Simulation summary

PBEsol ΔSCF on r2SCAN+rVV10 geometries run on bare RuAl(110), C atom (bonded to F and 2 C, and to Ru of the surface; one of 2 alike) of intact adsorbed hexafluorobutadiene, coverage 1.00 per nm² (remark: not checked against measurements; at best metastable, as a reacted form is lower) finished: core-level C 1s binding-energy shift (relative to C bonded to 2 C and F in gaseous C4F6, after adding the adsorbate-free surface's work function) = -3.18 eV
r2SCAN run on cubic boron phosphide (F-43m), hexagonal stacking inclusion, four layers thick, on (111), upper and lower faces combined finished: expansion normal to the fault plane = 0.107 angstrom, −eΔφ across the fault, going toward the cation face (φ = electrostatic potential) = -0.197 eV
B2GP-PLYP-D3(BJ)//ωB97X-D3(BJ) run on gaseous HfFCl, name: chlorofluorohafnium finished: E(triplet) − E(singlet) = 0.47 eV
rev-vdW-DF2 run on the transition state for diffusion of B into the Ru(0001) surface, 1.7 B atoms/nm², between its most stable site up to 2.15 Å deep and that 2.15 to 4.3 Å deep finished: vertical offset of B above the highest atoms of the clean substrate = -2.03 angstrom, r(B–nearest Ru) = 1.86 angstrom, atoms-in-molecules (AIM) charge of boron = 0.75 e
r2SCAN+rVV10 run on bare beta-Si3N4(0001), etch step *NH2 + *NH → *N + NH3(g) (NH3 forming from NH2 and a neighbouring NH; once the site has reacted with 3 HCl), lateral cell area of 1.50 nm² (remark: the surface is metastable, as it has a lower form) finished: q_Bader(H, reacting atom) at the TS = 0.49 e
PBE0-D3(BJ)//ωB97X-D3(BJ) run on dissociative electron attachment to gas-phase SiCl2(OH)2 yielding SiCl(OH)2⁻ + Cl (remark: not checked against measurements) finished: thermochemical onset at 0 K = 2.92 eV
PBE0-D3(BJ)//ωB97X-D3(BJ) run on dissociative electron attachment to gas-phase AsOI2 yielding AsOI⁻ + I (remark: not checked against measurements) finished: thermochemical onset at 0 K = -1.37 eV
PBEsol ΔSCF on r2SCAN+rVV10 geometries run on a-SiO2 with OH coverage of 4.1 nm⁻², C atom (in C4H12NSi; bonded to N and 3 C) of the adsorbed product of the step O-H* + SiH2(NHtBu)2 → O-SiH2(NHtBu)* + tBuNH2, coverage 0.69 × 10¹⁴ cm⁻² (remark: its lab check passed, but had no case like this; one small patch, and a learned potential made the glass; the surface is metastable, as it has a lower form; the product may have lower forms) finished: binding energy Eb of the carbon 1s level with respect to the vacuum level of the surface without adsorbates (calibrated to one measured line) = 291.65 eV
r2SCAN+rVV10 run on Al in place of Hf paired with a vacancy of O at the 180° domain wall on (100) in polar orthorhombic (Pca21) Hf0.5Zr0.5O2, with the tetragonal pattern reversed and the polar layers in register, cations ordered in planes that alternate along c, charge +1, defect at (0, 0, 0) and (0.25, -0.25, -0.25) of the non-polar parent's cell, 3-fold O site, one defect per 51 Å² of wall (remark: not checked against measurements; the defect partly reverses its neighbours; the defect changes its form as the wall passes; uncorrected for its images' field, which can attract the wall) finished: magnitude of the energy change of the defect from one domain to the other = 0.543 eV
harmonic transition-state theory on RPBE//rev-vdW-DF2 run on decomposition of chemisorbed or physisorbed SiHCl3 to surface-bound SiCl3 and H on Ni/Si-terminated NiSi(111) finished: log10 of the site-normalized backward rate constant in s⁻¹ at unit coverages, 300 °C = -2.0, log10 of the probability of reaction per surface impingement from the gas at 300 °C = -10.6
r2SCAN+rVV10 run on tetragonal (P42/nmc) Hf0.5Zr0.5O2 with Ga on 18.8% of the cation sites and compensating vacancies on 4.69% of the O sites, stress-free, one quasi-random Hf13Zr13Ga6O61 cell (remark: this method missed its lab check; the tetragonal cell is distorted, and is tetragonal only on average) finished: tr(ε^S)/3 (static, relative) = 24.7, lowest principal static dielectric constant at constant strain = 18.7, middle principal static relative permittivity at fixed strain = 26.2, highest principal static k value at fixed strain = 29.1
PBEsol run on PtAl (P213) (remark: not checked against measurements) finished: unbound Schottky defect formation energy per f.u. = 3.38 eV, antisite defect pair formation energy in the dilute limit, without binding energy = 3.85 eV, Pt Frenkel defect formation energy per pair, non-interacting limit = 5.70 eV, Al Frenkel defect formation energy per pair, non-interacting limit = 6.93 eV
ωB97M-V/SMD//B3LYP-D4 with 12 explicit outer waters run on [WO2(C2H3O2)(OH)3]²⁻ + C2H4O2 ⇌ [WO2(C2H3O2)2(OH)2]²⁻ + H2O in water, ligand, in any protonation state: acetate (remark: not checked against measurements, and ωB97M-V/SMD's mean absolute error on binding constants is 1.8 log units) finished: decimal logarithm of the equilibrium constant K at 25 °C = 5.8, ΔG° of reaction at 25 °C = -33.4 kJ mol⁻¹
r2SCAN+rVV10 run on bare Cu(111), tetrakis(dimethylamido)zirconium adsorbed on a full inhibitor layer of butanethiol (bound by BuSH → C4H9S* + ½ H2; 6.1 per nm²), less one molecule per cell,, 1.48 nm² cell (remark: not checked against measurements) finished: E_ads of the molecule (negative = bound) = -0.69 eV
harmonic transition-state theory on rev-vdW-DF2 run on CH3CHCH3* → CH3CHCH2* + H* on the Al-terminated Al3Ti(110) surface (remark: this method missed its lab check on barriers) finished: base-10 logarithm of the forward reaction rate constant in s⁻¹ at 200 °C = 1.1, base-10 logarithm of the forward reaction rate constant in s⁻¹ at 300 °C = 3.2, base-10 logarithm of the forward reaction rate constant in s⁻¹ at 400 °C = 4.7, log10 of the site-normalized backward rate constant in s⁻¹ at unit coverages, 300 °C = 7.4
r2SCAN run on amorphous In-Ga-Zn oxide (In:Ga:Zn = 1:1:2), O atom (bonded to 1 In, 1 Ga and 3 Zn; to 1 Ga and 3 Zn without the defect; 3.08 Å from the defect) at an O vacancy (charge +2; the missing O was bonded to 2 Ga and 1 Zn; nearest metals Ga at 1.7 Å, Zn at 1.9 Å, Ga at 1.9 Å, Zn at 3.3 Å and In at 3.3 Å) (remark: not checked against measurements; a learned potential made the glass; the structure isn't a minimum in HSE06; includes a lasting rearrangement of the glass; without the cell's charged background, about 0.2 eV higher per unit of positive charge; with the core hole its sign may differ) finished: initial-state contribution to the O 1s binding energy shift from the average over O atoms in the defect-free film = 0.34 eV, initial-state O 1s core-level binding energy shift relative to the same atom in the defect-free structure = 0.42 eV